Compound & Space group & System & Theory & Remark & Total spin population on the As atoms [electrons] & Total spin population on the Ga atoms [electrons] & Total spin population on the Sn atoms [electrons] \\
\hline
zinc-blende GaAs & F-43m & Sn at the As position, spin-1/2 center with charge 0 and roughly C1 symmetry & hybrid DFT (HSE06) & probably depends on the cell's size; sensitive to the k-mesh & 0.51 & 0.28 & 0.21 \\